Computed values

r²SCAN+rVV10, from the Fermi surface gives hexagonal CuIn (space group P6/mmm) a mean plasma frequency of 6.59 eV.

r²SCAN, from the Fermi surface predicts that tetragonal La₅Ir₃ (space group P4/ncc) has a mean plasma frequency of 1.74 eV.

r²SCAN, from the Fermi surface predicts that NbW3 (space group Fm-3m) has a mean plasma frequency of 6.99 eV.

r²SCAN, from the Fermi surface predicts that D0a Cu₃Al has a mean plasma frequency of 8.05 eV.

r²SCAN, from the Fermi surface gives V3GaC2 (space group P63/mmc) a mean plasma frequency of 3.56 eV.

r²SCAN, from the Fermi surface gives orthorhombic Mg₇Si₂B₁₀ (space group Pmn2₁) a mean plasma frequency of 3.97 eV.

r²SCAN, from the Fermi surface predicts that cubic Sc₆Ni₇Ga₁₆ (space group Fm3̄m) has a mean plasma frequency of 2.36 eV.

r²SCAN, from the Fermi surface gives cubic WRe₂Al (space group Fm3̄m) a mean plasma frequency of 5.48 eV.

r²SCAN, from the Fermi surface predicts that orthorhombic CoTi₄I₃ (space group Amm2) has a mean plasma frequency of 1.13 eV.

r²SCAN, from the Fermi surface gives orthorhombic Pt₅Si₃ (space group Fmmm) a mean plasma frequency of 5.93 eV.

r²SCAN, from the Fermi surface gives hexagonal ZrCoSn (space group P6̄2m) a mean plasma frequency of 1.77 eV.

r²SCAN+rVV10, from the Fermi surface predicts that rhombohedral LiZr₄S₇ (space group R3m) has a mean plasma frequency of 3.18 eV.

r²SCAN, from the Fermi surface gives monoclinic TiCuAu₃ (space group Cm) a mean plasma frequency of 2.73 eV.

r²SCAN, from the Fermi surface predicts that Pt3Bi2S2 (space group I213) has a mean plasma frequency of 3.02 eV.

r²SCAN, from the Fermi surface gives InTiS2 (space group P63/mmc) a mean plasma frequency of 4.34 eV.

r²SCAN, from the Fermi surface gives orthorhombic AcMgSb₂ (space group Pbcm) a mean plasma frequency of 2.95 eV.